Simulation summary

Task: estimate the r²SCAN result for a (100)-oriented tetragonal LaIrPdGa2 surface in P4/nmm, no. 129 (film thickness 8.5 Å).
Answer: avg. NN distance rNN 2.598 Å, height difference between the highest and lowest nuclei in the film 6.829 Å and shortest nearest-neighbor distance 2.447 Å

Q: What does LDA give for a (11-20)-oriented trigonal PbVAsO6 surface in P312, no. 149 (film thickness 10.0 Å)?
A: The ionization potential is 7.3 eV.